Simulation summary

Q: What does r2SCAN+rVV10 give for an isolated Ru adatom on single-layer MoS<sub>2</sub>?
A: The distance to the nearest S atom (at its lowest site) is 2.24 Å, the height above the clean surface's outermost atom (at its lowest site) is 1.20 Å, the Bader charge (at its lowest site) is 0.42 e and the magnitude of its Hirshfeld spin moment (at its lowest site) is 1.29 μB.